Computed values

Formula	Symmetry	Method	Result
Ba4PBr5	Immm	PBEsol	Voigt–Reuss–Hill shear modulus 11.69 GPa; E_VRH 29.89 GPa; maximum zone-centre phonon frequency ω_max of the modelled cell 200.6 cm⁻¹; Poisson's ratio from the Hill-averaged bulk and shear moduli 0.279; longitudinal acoustic velocity (polycrystalline average) 2.989 km s⁻¹; transverse acoustic velocity vT in polycrystalline form 1.656 km s⁻¹
AgCu2S4Sb	I-42m, no. 121	PBEsol	Voigt–Reuss–Hill shear modulus 22.24 GPa; E_VRH 60.72 GPa; elastic stiffness constant C11 93.68 GPa; elastic stiffness constant C12 67.60 GPa; elastic stiffness constant C13 65.33 GPa; elastic stiffness constant C33 92.19 GPa
Ga4Pb	I4/m, no. 87	PET-OMat-S (machine-learned potential)	Voigt–Reuss–Hill shear modulus 5.08 GPa; E_VRH 14.67 GPa; elastic stiffness constant C11 64.14 GPa; elastic stiffness constant C12 42.03 GPa; elastic stiffness constant C13 28.60 GPa; elastic stiffness constant C33 76.55 GPa
Mg4O3Te5	R3, no. 146	PBEsol	Voigt–Reuss–Hill shear modulus 16.80 GPa; E_VRH 45.99 GPa; maximum zone-centre phonon frequency ω_max of the modelled cell 417.5 cm⁻¹; Poisson's ratio from the Hill-averaged bulk and shear moduli 0.368; longitudinal acoustic velocity (polycrystalline average) 3.836 km s⁻¹; transverse acoustic velocity vT in polycrystalline form 1.751 km s⁻¹